Calculations on O at an asymmetric GB (Σ75, 52.2°, (3 -4 0)/(2 -11 10)) in RuAl (CsCl prototype) (lowest arrangement found, 3.0 solute atoms per nm²) with RPBE (remark: not checked against measurements) yield a mean E_seg per solute atom (vs. most stable site in bulk RuAl, negative = bound) of -1.64 eV.